orthorhombic Bi2 Co2 Sc1 Ta1 in Pmn2₁, #31
functional: r2SCAN
remark: doubtful
conduction-band effective mass: 1.40 m0

SbPS3 in Pmn21
functional: rev-vdW-DF2
conduction-band effective mass: 0.68 m0

rhombohedral Br1 O3 Tl1 in R3m, #160
functional: rVV10
conduction-band effective mass: 0.67 m0

Mg2AgAlS4 in I-42m
functional: PBEsol+D3(BJ)
conduction-band effective mass: 0.22 m0

orthorhombic Ge1 Mg4 O8 Si1 in Pmc2₁, #26
functional: PBEsol
conduction-band effective mass: 0.41 m0

orthorhombic K5 Na3 O4 in Imm2, #44
functional: LDA
conduction-band effective mass: 0.32 m0

monoclinic Cd5 S1 Se2 Te2 in Cm, #8
functional: HISS
conduction-band effective mass: 0.13 m0

triclinic As1 Na1 O5 Te1 in P-1, #2
functional: PBEsol
remark: doubtful
conduction-band effective mass: 0.69 m0

ZnCdGe2N4 in Pc
functional: r2SCAN
conduction-band effective mass: 0.17 m0

orthorhombic Ca1 Cd1 Cu4 Si2 Te8 in Amm2, #38
functional: PBEsol
conduction-band effective mass: 0.07 m0

monoclinic Re1 S6 Ta1 W1 in Cm, #8
functional: LDA
conduction-band effective mass: 0.93 m0

tetragonal Al5 As4 P1 in I-4, #82
functional: r2SCAN
remark: doubtful
conduction-band effective mass: 0.32 m0

tetragonal Al4 Ga1 N5 in I4/m, #87
functional: vdW-DF3-opt2
conduction-band effective mass: 0.47 m0

orthorhombic F3 In1 Mn1 in Ama2, #40
functional: PBEsol
remark: not the ground state; doubtful: it relaxed to a cell whose proportions differ from the given one's by over 8%
conduction-band effective mass: 0.60 m0

FeTa2O6 in C2/m
functional: r2SCAN
conduction-band effective mass: 1.82 m0

monoclinic Mo3 Se4 Te2 in Cm, #8
functional: r²SCAN+D3(BJ)
remark: doubtful
conduction-band effective mass: 0.59 m0